Compound	Symmetry	Theory	Result
AgF2Ni	R-3m, rhombohedral	r²SCAN+U+rVV10	magnetic moment 0.50 μB per atom
Br6Na3Pd	R-3, rhombohedral	r²SCAN+rVV10	ρλ along the worst axis 134 ×10⁻¹⁶ Ω m²; transport spin polarization 99 %
CIn2Pd2Rh4	P4/mmm, tetragonal	r2SCAN	average QTAIM charge of Rh -0.08 e; average QTAIM charge of Pd -0.35 e; average QTAIM charge of In 0.83 e; average QTAIM charge of C -0.67 e
La3PdSn3	C2/m, monoclinic	r2SCAN	nearest-neighbour Pd–Sn distance 2.73 angstrom; shortest Sn–Sn distance 2.98 angstrom; nearest-neighbour La–Sn distance 3.26 angstrom
Mn2RhV3	P4/mmm, tetragonal	r2SCAN	wavelength of the dip in reflectivity 450 nm; R at the reflectance dip 48 %
AlCa2CrO5	Ima2, orthorhombic	r²SCAN+U	magnetic moment 0.00 μB per atom
C3Ge3Ta2Ti4	C2/c, monoclinic	r2SCAN	Ta-site Vzz 5.61 ×10²¹ V/m²; EFG asymmetry parameter η at the Ta site 0.31; magnitude of the Ta quadrupole coupling constant 430 MHz; highest Ta NQR frequency 91.2 MHz
Ba2Bi4Pd3Rh	P-4m2, tetragonal	r²SCAN+rVV10	mean Ba Bader volume 26.9 Å^3; mean Rh Bader volume 23.2 Å^3; mean Pd Bader volume 23.2 Å^3; mean Bi Bader volume 27.8 Å^3